DFT results

With CCSD(T)//ωB97X-D3(BJ), we obtain for the gas-phase dissociative electron attachment e⁻ + FeH2(CO) → FeH2⁻ + CO (remark: not checked against measurements; a ground state's spin is unsure) a thermochemical threshold energy at 0 K of -0.48 eV.
With PBE0-D3(BJ)//ωB97X-D3(BJ), we obtain for the gas-phase dissociative ionization e⁻ + TiCl3(NEt2) → TiCl3 + NEt2⁺ (rearranged) + 2 e⁻ (remark: not checked against measurements) a thermochemical threshold energy at 0 K of 8.17 eV.